First-principles data

TASK run on O interstitial near the amorphous Al2O3/amorphous SiO2 interface, amorphous Al2O3 layer, 0.9 Å away from interface 2, bonded to 4 aluminum atom(s) when the charge is +2 and 4 when it is -2 (remark: one site in one model; one charge is only metastable; the glass itself may hold the carrier; the defect moves or rebonds away from this site; not converged with the cell's size; an unsure charge correction; the same calculation in HSE06 missed its lab check) finished: defect level (+2/+1) above EV of a-Al2O3 = -0.95 eV